At the DFT-r2SCAN level, the (111) surface of MgAuIn (F-43m) shows a surface energy of 0.77 J/m².

According to DFT-r2SCAN, a (100) slab of MnCo$_7$ (Fm$\bar{3}$m) has a surface energy of 2.36 J/m².

According to r2SCAN+rVV10, the (312) surface of Ag2CuAsSe4 (I-42m) has a surface energy of 0.41 J/m².

At the DFT-r2SCAN level, a (11$\bar{3}$) slab of Ca$_2$GaSbO$_6$ (P2$_1$/c) shows a surface energy of 1.43 J/m².

At the DFT-r2SCAN level, the (10-10) surface of YPt2B (P6222) shows a surface energy of 1.83 J/m².

According to DFT-PBEsol, a (10$\bar{1}$2) slab of GaTi$_3$N$_2$ (P6$_3$/mmc) has a surface energy of 2.08 J/m².

At the DFT-r2SCAN level, a (102) slab of La$_2$MoO$_6$ (I$\bar{4}$2m) shows a surface energy of 0.66 J/m².

At the r2SCAN+rVV10 level, a (100) slab of La$_4$InSb$_2$ (I$\bar{4}$2d) shows a surface energy of 0.94 J/m².